{"formula": "(101) face of α-cristobalite (SiO₂) bearing 4.9 single silanols (≡Si–OH) per square nanometre", "case": "reaction Si-O-H* + LaCp3 → Si-O-La(C5H5)2* + CpH (next cycle's ligand exchange; following O-H* + SiCl4 → O-SiCl3* + HCl and then O-SiCl3* + H2O → O-SiCl2(OH)* + HCl and then O-SiCl2(OH)* + H2O → O-SiCl(OH)2* + HCl and then O-SiCl(OH)2* + H2O → O-Si(OH)3* + HCl; the grafted Si is bonded to one O of the surface), 1.63 nm² cell", "xc": "r2SCAN+rVV10", "highest occupied level of the slab (after the step, with any gaseous product gone, relative to vacuum) [eV]": -5.44, "lowest unoccupied level of the slab (after the step, with any gaseous product gone, relative to vacuum) [eV]": -1.54, "change in the cell's outward dipole (after the step, with any gaseous product gone, from the surface before the step) [e Å]": 0.80}